tetragonal Cr1 F6 Li2 (P4_2/mnm) by HSE => calculated HOMO-LUMO energy gap ΔEHL 3.020 eV, maximum site-projected spin moment 1.948 Bohr magnetons
cubic Ca1 P1 Pt1 (P2_13) by BLYP (remark: doubtful: the average over energy may be far from the value at the Fermi level itself, and can even change the other way) => average DOS within approximately ±0.4 eV of the Fermi level 0.328 states/eV per atom
YPtPdIn, (110) film, about 12 Å thick by GGA-PBEsol => lattice parameter a 4.735 angstrom, lattice parameter b 6.696 angstrom, ⟨dNN⟩ 2.816 angstrom, thickness between the outermost atoms 9.675 angstrom
MnNiCu2 (I4/mmm), (100) surface, 5.3 Å film by GGA-PBEsol => surface energy per unit area 2.18 J m-2